Calculations on a freestanding 0.63-nm-thick (11-20)-oriented thin film of intermetallic Pd<sub>2</sub>Al<sub>3</sub> (P-3m1) (3 atomic layers) with PBEsol + non-self-consistent spin-orbit coupling on rescaled r²SCAN geometries yield a g(E<sub>F</sub>), electronic density of states per atom at the Fermi level of 0.432 states/(eV atom). Calculations on Al on Y's site in cubic Y2O3 (Ia-3) (on the Y site with 6 O neighbours at a mean 2.28 Å, net spin 1 μB at charge +1 and 0 μB at charge 0) with DD-r²SCAN (remark: the host also self-traps holes; from an extrapolated curve; such barriers missed their lab check, and real ones can be far lower) yield a ΔE<sub>b</sub> for hole capture, q = 0 (classical, from potential energy curves along the configuration coordinate) of 0.03 eV.